Computed values

Crystal & Symmetry & Functional & Volume [Å^3/atom] \\
\hline
BiInSb4Te9 & Cm & PET-MAD-S 1.6+D3(BJ) (machine-learned potential) & 32.8 \\
indium gallium arsenide InGa$_2$As$_3$ & #44 & GGA-PBE & 25.6 \\